{"formula": "phosphorus adatom on the (111) surface of platinum", "xc": "optB88-vdW//rev-vdW-DF2", "remark": "the same calculation in rev-vdW-DF2 missed its lab check", "formation energy (against PH3(g) and H2(g)) [eV]": -2.27}
{"formula": "monoclinic HfO2", "sg": "P21/c", "case": "S on O's site next to Sr on Hf's site, in its lowest form at each charge", "xc": "HSE", "remark": "not checked against measurements", "change in formation energy at a hydrostatic volume change of -1.5% (charge +2, Fermi level at the valence band top) [meV]": 333, "change in formation energy at a hydrostatic volume change of +1.5% (charge +2, Fermi level at the valence band top) [meV]": -355, "change in formation energy at -2% biaxial strain in the (001) plane (charge +2, Fermi level at the valence band top) [meV]": 656, "change in formation energy at +2% biaxial strain in the (001) plane (charge +2, Fermi level at the valence band top) [meV]": -814, "change in formation energy at -1% strain under uniaxial stress along [100] (charge +2, Fermi level at the valence band top) [meV]": 118, "change in formation energy at +1% strain under uniaxial stress along [100] (charge +2, Fermi level at the valence band top) [meV]": -125}
{"formula": "sphalerite (ZnS)", "case": "substitutional vanadium on the Zn site, spin-polarized, total moment 2 μB at charge state +1 and 3 μB at charge state 0", "xc": "HISS", "mass-weighted displacement ΔQ between the charge states (+1/0) [amu^½ Å]": 2.34, "largest displacement of an atom between the charge states (+1/0) [Å]": 0.23}
{"formula": "MgZnO2 (Pmc21) with 12.5% of the Mg sites occupied by Mo (2.6×10²¹ cm⁻³)", "case": "ordered alloy, periodic array of neutral dopants, at the undoped r2SCAN lattice, site symmetry 1, no spin-orbit coupling", "xc": "HSE06 on r2SCAN geometries", "remark": "not checked against measurements; the host is distorted throughout the cell; another form is close in energy, and other methods may prefer it; one dopant per cell can't show mixed charge states", "number of free carriers per dopant in the host's bands": 0.00}
{"formula": "wurtzite GaN", "sg": "No. 186", "case": "defect pair of substitutional Be on the Ga site and substitutional F on the N site, ground-state configuration in each charge state", "xc": "r²SCAN", "remark": "not checked against measurements", "relaxation volume (charge +1, Fermi level at the valence band top) [Å³]": -1.2, "relaxation volume (charge +1, Fermi level at the conduction band bottom) [Å³]": 4.5, "slope of the formation energy with tensile biaxial strain in the (001) plane (charge +1, Fermi level at the valence band top) [meV/%]": -35, "slope of the formation energy with tensile strain under uniaxial stress along [100] (charge +1, Fermi level at the valence band top, minimum over orientations) [meV/%]": -29, "slope of the formation energy with tensile strain under uniaxial stress along [100] (charge +1, Fermi level at the valence band top, maximum over orientations) [meV/%]": 23}
{"formula": "gaseous CuCl(PF3)", "case": "name: chloro(trifluorophosphine)copper", "xc": "G0W0@ωB97X-D3(BJ)//ωB97X-D3(BJ)", "remark": "not checked against measurements", "binding energy of occupied level 7 (counted from the highest, with levels of like energy grouped) [eV]": 17.3, "binding energy of occupied level 8 (counted from the highest, with levels of like energy grouped) [eV]": 17.8, "binding energy of occupied level 9 (counted from the highest, with levels of like energy grouped) [eV]": 18.9, "binding energy of occupied level 10 (counted from the highest, with levels of like energy grouped) [eV]": 20.2, "binding energy of occupied level 11 (counted from the highest, with levels of like energy grouped) [eV]": 21.0, "binding energy of occupied level 12 (counted from the highest, with levels of like energy grouped) [eV]": 23.3}
{"formula": "substrate-free Hf0.5Zr0.5O2 film with a thickness of 6 cation layers, cut parallel to the (100) plane of the polar Pca21 crystal", "case": "polarization along c, layer-ordered Hf/Zr, 1×2 surface cell, clean faces, 2 In on Hf sites and 1 O vacancy per 51 Å², dopants in the surface cation layer on the side whose vacuum level was lower in the undoped film", "xc": "r2SCAN on r2SCAN+rVV10 geometries", "remark": "the same calculation in r2SCAN+rVV10 missed its lab check; the doped film is only metastable; the doped film is only metastable with the dopants in the middle; includes a rearrangement of a face with the dopants in the middle", "segregation energy from the film's middle (negative if favorable) [eV per In]": -0.584}
{"formula": "CHCHCCHCCH* + O* -> CHCCHCCHC* + OH* on Rh (100)", "xc": "harmonic transition-state theory on rev-vdW-DF2", "remark": "this method missed its lab check on barriers", "log10 of the forward rate constant in s⁻¹ (200 °C, per site at unit coverages)": 0.8, "log10 of the forward rate constant in s⁻¹ (300 °C, per site at unit coverages)": 2.9, "log10 of the forward rate constant in s⁻¹ (400 °C, per site at unit coverages)": 4.3, "log10 of the backward rate constant in s⁻¹ (300 °C, per site at unit coverages)": 2.9}
{"formula": "surface-hydroxylated α-Al2O3(0001) with bridge-bonded OH at an areal density of 15.3 nm⁻²", "case": "band of the O-H stretch of OH bonded to two Al (one mode per cell) at the reacting site after the step O-SiMe3* + Al2Me6 → O-Al2Me5* + SiMe4 (earlier: SiMe3(NMe2) binds at O-H and loses NMe2 as HNMe2), 1.4 nm² supercell", "xc": "GGA-PBEsol", "remark": "the product may have lower forms", "mean length of the stretching bonds [Å]": 0.968}
{"formula": "amorphous Ga-Zn oxide (Ga:Zn = 5:1)", "case": "Ga atom (neighbours O at 1.82, 1.83, 1.87 and 1.92 Å; nearest metal Ga at 2.98 Å; 2.06 Å from the defect) at an O vacancy (charge +2; the missing O was bonded to 3 Ga; nearest metals Ga at 2.0 Å, Ga at 2.1 Å, Ga at 2.7 Å, Ga at 2.9 Å and Ga at 3.3 Å)", "xc": "LAK ΔSCF on r2SCAN geometries", "remark": "not checked against measurements; a learned potential made the glass; includes a lasting rearrangement of the glass; without the cell's charged background, about 0.2 eV higher per unit of positive charge", "core-level Ga 2p binding-energy shift (relative to its element's mean in the defect-free film) [eV]": 0.63}
{"formula": "non-crystalline Ga-Zn oxide of metal composition Ga:Zn = 1:5", "case": "O atom (bonded to 4 Zn; 3.08 Å from the defect) at interstitial H (charge -1; as H on metal; nearest metals Zn at 1.6 Å, Zn at 1.7 Å, Zn at 2.4 Å, Zn at 2.4 Å and Zn at 3.0 Å)", "xc": "r²SCAN", "remark": "not checked against measurements; a learned potential made the glass; usually not the lowest form at this charge; without the cell's charged background, about 0.2 eV higher per unit of positive charge; with the core hole its sign may differ", "initial-state O 1s binding-energy shift (relative to its element's mean in the defect-free film) [eV]": 0.15, "initial-state O 1s binding-energy shift (relative to the same atom without the defect) [eV]": 0.18}
{"formula": "non-crystalline In-Zn oxide of metal composition In:Zn = 5:1", "case": "O atom (bonded to 4 In; 2.47 Å from the defect) at interstitial H (charge -1; as H on metal; nearest metals In at 1.8 Å, In at 1.9 Å, In at 2.1 Å, Zn at 3.1 Å and In at 3.4 Å)", "xc": "HSE06 on r2SCAN geometries", "remark": "such values missed their lab check; a learned potential made the glass; the structure isn't a minimum in HSE06; usually not the lowest form at this charge", "quadrupole coupling C_Q of ¹⁷O [MHz]": -2.37}
{"formula": "zinc-blende GaAs", "sg": "F-43m", "case": "Pt on Ga's site, charge +1, spin 1, about Cs symmetry, nucleus: Ga with 4 As at 2.44 to 2.47 Å, 4.04 Å from the atom with the most spin, mean of 3 alike", "xc": "HSE", "remark": "the ground state is unsure; sensitive to the k-mesh; rough, as it's sensitive to the k-mesh; the isotropic part lacks core polarization", "isotropic ⁶⁹Ga hyperfine coupling a [MHz]": 34.2, "axial ⁶⁹Ga hyperfine coupling b (A∥ = a + 2b) [MHz]": 3.58}
{"formula": "SiHI2 adsorbed on Ni-terminated δ-Ni2Si(100) (axes b < a < c) precovered with 2.9 PF3 per nm²", "case": "1.05 nm² cell", "xc": "rev-vdW-DF2", "remark": "this method missed its lab check on clean surfaces; the layer rearranges into a higher form than its reference, and a lower one may exist; an adsorbed state may be short-lived", "change in adsorption energy from the clean surface (positive if weaker) [eV]": 0.44}
{"formula": "amorphous multicomponent oxide with In, Ga and Zn cations in a mole ratio of 1:2:1", "case": "O atom (bonded to 2 In and 2 Ga; to 1 In and 2 Ga without the defect; 3.38 Å from the defect) at an O vacancy (charge +2; the missing O was bonded to 1 In, 1 Ga and 1 Zn; nearest metals Ga at 1.9 Å, Zn at 2.1 Å, In at 3.0 Å, In at 3.1 Å and In at 3.4 Å)", "xc": "r²SCAN", "remark": "not checked against measurements; a learned potential made the glass; the structure isn't a minimum in HSE06; includes a lasting rearrangement of the glass; without the cell's charged background, about 0.2 eV higher per unit of positive charge; with the core hole its sign may differ", "initial-state O 1s binding-energy shift (relative to its element's mean in the defect-free film) [eV]": 1.27, "initial-state O 1s binding-energy shift (relative to the same atom without the defect) [eV]": 0.99}
{"formula": "non-crystalline Ga-Zn oxide of metal composition Ga:Zn = 1:2", "case": "Ga atom (bonded to 4 O at 1.81 to 1.98 Å), no defects, quench #7", "xc": "r2SCAN with semicore states", "remark": "such values missed their lab check; a learned potential made the glass", "quadrupole coupling C_Q of ⁷¹Ga [MHz]": 25.1}
{"formula": "bilayer of H-MoSTe (S-Mo-Te from the bottom) in AbA AcA stacking", "case": "site letters run upward through the stack, cations lowercase and anions uppercase", "xc": "rev-vdW-DF2", "remark": "not checked against measurements; rough, as the gap is nearly or fully closed", "electrostatic potential step (vacuum above minus below) [mV]": 2562.7}
{"formula": "amorphous multicomponent oxide with In, Ga and Zn cations in a mole ratio of 4:2:3", "case": "O atom (bonded to 1 In and 3 Zn; 3.09 Å from the defect) at interstitial H (charge -1; as H on metal; nearest metals Zn at 1.6 Å, In at 2.0 Å, Zn at 2.7 Å, Zn at 2.8 Å and Zn at 3.1 Å)", "xc": "HSE06 on r2SCAN geometries", "remark": "such values missed their lab check; a learned potential made the glass; usually not the lowest form at this charge; includes a lasting rearrangement of the glass", "quadrupole coupling C_Q of ¹⁷O [MHz]": 2.99}
{"formula": "non-crystalline In-Zn oxide of metal composition In:Zn = 1:1", "case": "O atom (bonded to 1 In and 3 Zn; 2.78 Å from the defect) at an O vacancy with one H 4.6 Å away (charge -1; as H on metal; the missing O was bonded to 3 In and 1 Zn; the metals nearest to the vacant site are In at 1.7 Å, In at 2.3 Å, In at 2.5 Å, In at 2.5 Å and Zn at 3.5 Å)", "xc": "r²SCAN", "remark": "such values missed their lab check; a learned potential made the glass; it may ionize in a larger cell; metals trap two of the electrons, and in HSE06 such forms are almost never as stable as charge +1", "quadrupole coupling C_Q of ¹⁷O [MHz]": -1.73, "field-gradient asymmetry η": 0.47}
{"formula": "a 6-layer stack of BN in Ab Ca Bc Ca Ab Bc stacking", "case": "sites lettered from the bottom, anions in capitals", "xc": "r2SCAN+rVV10", "remark": "not checked against measurements", "valence band maximum relative to the vacuum above (at 0.98 of the way from Γ to K) [eV]": -5.775, "share of the valence band maximum on layer 1 from the bottom [%]": 0.00, "share of the valence band maximum on layer 2 from the bottom [%]": 3, "share of the valence band maximum on layer 3 from the bottom [%]": 94, "share of the valence band maximum on layer 4 from the bottom [%]": 3, "share of the valence band maximum on layer 5 from the bottom [%]": 0.00}
{"formula": "reaction Al(CH3)2* + RuCl2(CO)3* → Al(CH3)2Cl* + RuCl(CO)3* on the Al/Ru-terminated RuAl(110) surface", "xc": "harmonic transition-state theory on RPBE//rev-vdW-DF2", "remark": "the saddle is only one stage's, and another may be higher; the barrier may be too low, as DFT didn't follow the whole path; the barrier may be far too high, as the path may not begin at the reactant's lowest pose; DFT didn't follow the whole path", "log10 of the forward rate constant in s⁻¹ (200 °C, per site at unit coverages)": -14.7, "log10 of the forward rate constant in s⁻¹ (300 °C, per site at unit coverages)": -10.2, "log10 of the forward rate constant in s⁻¹ (400 °C, per site at unit coverages)": -7.0, "log10 of the backward rate constant in s⁻¹ (300 °C, per site at unit coverages)": -13.4}
{"formula": "Mo", "sg": "No. 229", "case": "substitutional Al-Ti pair (both on Mo sites), 4.47 Å pair in a 108-site cell, parent sites 4.46 Å apart, 2 host atoms common to both first shells", "xc": "r²SCAN", "remark": "this method missed its lab check on indium's pairs in Cu and Ag", "binding energy (positive if they attract) [eV]": -0.059}
{"formula": "subsurface interstitial F under the Ru(10-10) surface", "case": "1.4 F atoms/nm², most stable site 2.15 to 4.3 Å deep", "xc": "r2SCAN+rVV10 on rescaled rev-vdW-DF2 geometries", "remark": "the same calculation in rev-vdW-DF2 missed its lab check on pure metals", "absorption energy (F taken from gaseous HF minus ½ H2, negative if exothermic) [eV]": 5.82, "energy relative to F on the surface [eV]": 6.63}
{"formula": "[Sr(C4H5O6)(H2O)7]⁺ in aqueous solution", "case": "dodecahedral, singlet, ligand bound by 1 carboxyl O, protonated at alcohol O ×2 and carboxyl O; ligand, in any protonation state: L-tartrate", "xc": "B3LYP-D4/C-PCM with no outer waters", "O-H bond length of the most positive H [Å]": 0.970, "zero-point energy [kJ/mol]": 700.9, "coordination number of Sr": 8}
{"formula": "w-AlN", "case": "defect pair of substitutional O on the N site and a H interstitial defect, spin magnetic moments of 0 and 1 μB in charge states +2 and +1, respectively, metastable in charge state +2", "xc": "HSE", "remark": "one charge is never the lowest (negative U); the pair isn't bound at some charges", "transition level above valence band (+2/+1) [eV]": 3.35, "transition level below conduction band (+2/+1) [eV]": 2.24}
{"formula": "GaN (P63mc) with Sc on 1.39% of the Ga sites (6.1×10²⁰ cm⁻³)", "case": "periodic array of neutral dopants, at the undoped r2SCAN lattice, no spin-orbit coupling", "xc": "LAK on r2SCAN geometries", "remark": "not checked against measurements", "number of free carriers per dopant in the host's bands": 0.00}
{"formula": "O_i point defect near the interface of a-Al2O3 on a-In3GaZn2O8", "case": "located 2.4 Å from interface 1 within a-In3GaZn2O8, at q = +2 bonded to 2 Ga + 1 O, at q = -2 bonded to 2 Ga + 1 Zn", "xc": "HISS", "remark": "one site in one model; the defect moves or rebonds away from this site; the same calculation in HSE06 missed its lab check", "transition level above valence band of amorphous In3GaZn2O8 (+1/0) [eV]": 1.54}
{"formula": "reactant complex (RC) of the gas-phase abstraction reaction Ta(N(CH3)2)5 + OH → Ta(CH3NCH2)(N(CH3)2)4 + H2O", "case": "S = 1/2", "xc": "ωB97X-D3(BJ)", "entropy at 298 K and 1 bar relative to the separated reactants [J/(mol K)]": -144.8, "Ta-O distance (additional bond between the two reactants) [Å]": 2.00, "Ta-O Mayer bond order (additional bond between the two reactants)": 1.09, "total Hirshfeld charge on the first reactant's atoms [e]": 0.20, "net spin population on the first reactant's atoms": 1.00}
{"formula": "Hf0.5Zr0.5O2 in the polar orthorhombic phase (space group Pca2_1, No. 29) with uncompensated V_O on 3.12% of O sites", "case": "Hf16Zr16O62 SQS (one configuration), (001) film strained biaxially by -2%, collective polarization reversal, anions crossing the cation planes, Pbcm-mediated", "xc": "r2SCAN+rVV10", "remark": "not checked against measurements", "switching barrier [meV per formula unit]": 118.3, "energy of the reversed state relative to the start, with the dopants left in place [meV per formula unit]": 1.6, "spontaneous polarization (half the charge switched along c) [μC/cm²]": 64.8}
{"formula": "ligand exchange Ir(acac)(CO)2 + TiCl4 → IrCl(CO)2 + Ti(acac)Cl3 in the gas phase", "case": "acac: acetylacetonate", "xc": "PBE0-D3(BJ)//ωB97X-D3(BJ)", "remark": "not checked against measurements", "transition-state enthalpy at 298 K (relative to the separated reactants, singlet path, step 2 of 2) [kJ/mol]": -36.2}
{"formula": "reaction TiF4* → TiF3* + F* on Al-terminated Al3Ti(110) precovered with 7.1 CH3 per nm²", "case": "1.4 nm² surface supercell", "xc": "optB88-vdW//rev-vdW-DF2", "remark": "the same calculation in rev-vdW-DF2 missed its lab check on clean surfaces' barriers; the surface itself rearranges; the layer rearranges into a lower form than its reference; an adsorbed state may be short-lived; the layer has a lower arrangement that the search missed; counts from the reactant's rearranged layer; the top may be too high, as its layer is in a higher form than the reactant's; the search may have missed a lower arrangement of the layer; the layer is metastable", "activation barrier from the adsorbed reactant [eV]": 1.33}
{"formula": "SiH3CH3(ads) on Mo3Si(110) (Si-term., 3.7 PF3/nm² preadsorbed)", "case": "1.35 nm² surface supercell", "xc": "optB88-vdW//rev-vdW-DF2", "remark": "the same calculation in rev-vdW-DF2 missed its lab check on clean surfaces; the layer rearranges into a higher form than its reference, and a lower one may exist", "adsorption energy (negative if bound) [eV]": -0.89, "change in adsorption energy from the clean surface (positive if weaker) [eV]": 0.41}